RuFeP (P6̄2m) was studied in r2SCAN, where its FM stabilisation energy against the most favourable competing order equals 12 meV per magnetic atom.

the (11̄0) TaMg₂La₂Sr₂SbO₁₂ surface (P1) was studied in r2SCAN, where its surface energy γ equals 1.42 J/m2.